DFT results

HSE06-D3(BJ)//r²SCAN+rVV10 run on chlorinated monoclinic HfO2(-111), with 9.2 Cl per nm², reaction Hf(C2H5)2* + 2 Cl* → Hf vacancy + HfCl2(C2H5)2(g) at a top Hf atom (originally bonded to 4 O and 3 Cl), 1.31 nm² cell (remark: not checked against measurements; includes the strain of a crowded layer; may include a rearrangement of the surface) finished: desorption energy of the etch product = 2.08 eV
PBEsol ΔSCF on r²SCAN+rVV10 geometries run on clean Ru(0001) surface, Cl atom (in Cl3Ti; bonded to Ti, and to Ru of the surface; one of 2 alike) of the adsorbed product of the step TiCl4 → TiCl3* + Cl*, surface coverage 0.99 nm⁻² (remark: not checked against measurements; the product may have lower forms) finished: core-level Cl 2p3/2 binding-energy shift (relative to Cl bonded to Ti in gaseous TiCl4, after adding the adsorbate-free surface's work function) = -2.11 eV
ωB97X-D3(BJ) run on gaseous RuF(OH)⁺, quartet, cation of: fluoro(hydroxo)ruthenium (remark: a ground state's spin is unsure) finished: harmonic wavenumber (mode 1 of 6 in ascending order) = 128 cm-1, harmonic wavenumber (mode 2 of 6 in ascending order) = 201 cm-1, harmonic wavenumber (mode 3 of 6 in ascending order) = 727 cm-1, harmonic wavenumber (mode 4 of 6 in ascending order) = 757 cm-1, harmonic wavenumber (mode 5 of 6 in ascending order) = 816 cm-1, harmonic wavenumber (mode 6 of 6 in ascending order) = 3720 cm-1
PBEsol run on clean Si0.75Ge0.25(001)-2×1, band of the Si-H stretch of SiH3 bonded to Si (one mode per cell) at the reacting site after the step SiH4(g) → SiH3* + H* (at the two atoms of one dimer (bare Si and bare Si)), A_cell = 2.4 nm² (remark: not checked against measurements; the product may have lower forms) finished: infrared intensity (per cell, field normal to the surface) = 15 km/mol
CCSD(T)//PBE0-D3(BJ) run on gas-phase reaction Ir(hfac)(CO)2 → Ir(hfac)(CO) + CO, hfac: hexafluoroacetylacetonate (remark: not checked against measurements) finished: reaction enthalpy at 298 K = 285.9 kJ/mol
r²SCAN+rVV10 run on bare TiN(100) surface, reaction [CH3O]* + Ru(PhEt)(Et-chd) → [CH3O]Ru(PhEt)* + Et-chd (Ru(PhEt)(Et-chd) = (1-ethyl-1,4-cyclohexadiene)(ethylbenzene)ruthenium) at a full inhibitor layer of trimethoxy(propyl)silane (bound by Si(nPr)(OMe)3 → SiC5H13O2* + CH3O*; 1.7 per nm²), slab cell with a surface area of 1.78 nm² (remark: not checked against measurements; a spectator ligand has slipped on or left its metal; from a constrained structure, not a true saddle; its electronic state is in doubt) finished: activation barrier (from the adsorbed state) = 2.41 eV
r²SCAN-D4//ωB97X-D3(BJ) run on gas-phase dissociation Mo(NtBu)2(NMe2)2 → Mo(NtBu)(NMe2)2 + NtBu (remark: not checked against measurements; a ground state's spin is unsure) finished: bond dissociation energy at 0 K = 4.96 eV
r²SCAN-D4//ωB97X-D3(BJ) run on the gas-phase protolysis MoO2F2 + HI → MoO2FI + HF (remark: the same calculation in ωB97M-V missed its lab check on transition metals' reaction enthalpies) finished: reaction enthalpy at 298 K = 6.4 kJ/mol